Calculated properties

compound; case; method; remark; result
monolayer WS2 with an adsorbed Ir_6 cluster; lowest-lying isomer found, unreacted with the support; rev-vdW-DF2; the same calculation in r2SCAN+rVV10 missed its lab check; "binding energy per atom relative to isolated adatoms (positive = bound) 1.91 eV; E_detach (one atom to an isolated adatom) 2.69 eV; per-atom energy with the bulk metal as zero 2.71 eV; E_b/n relative to isolated gas-phase atoms (positive = bound) 5.00 eV; binding energy relative to separate adsorbed clusters of 3 and 3 atoms (positive if bound) 4.60 eV"
dissociative electron attachment to gas-phase Al(SiCl3)Cl2 forming SiCl3⁻ and AlCl2; -; PBE0-D3(BJ)//ωB97X-D3(BJ); not checked against measurements; thermodynamic threshold (T = 0 K) 0.09 eV